Simulation summary

1. gaseous SiF4(py), name: tetrafluoro(pyridine)silicon: binary-encounter-Bethe (BEB) theory on Hartree-Fock orbitals with an ωB97M-V threshold (remark: not checked against measurements) maximum of the total ionization cross section σ_ion(E) for electron collisions 16.1 Å², electron energy at the ionization cross section maximum 98 eV
2. gaseous B(O)Me, name: methyloxoboron: binary-encounter-Bethe (BEB) theory on Hartree-Fock orbitals with an ωB97M-V threshold (remark: not checked against measurements) maximum of the total ionization cross section σ_ion(E) for electron collisions 5.67 Å², electron energy at the ionization cross section maximum 84 eV
3. gaseous CH2ClCH2Cl, name: 1,2-dichloroethane: binary-encounter-Bethe (BEB) theory on Hartree-Fock orbitals with an ωB97M-V threshold maximum of the total ionization cross section σ_ion(E) for electron collisions 11.1 Å²
4. gaseous Ni(C2H4)(CO), name: carbonyl(ethylene)nickel: binary-encounter-Bethe (BEB) theory on Hartree-Fock orbitals with an ωB97M-V threshold (remark: not checked against measurements; its ionization threshold is unsure; Hartree-Fock's electronic state may differ from DFT's) maximum of the total ionization cross section σ_ion(E) for electron collisions 11.0 Å², electron energy at the ionization cross section maximum 98 eV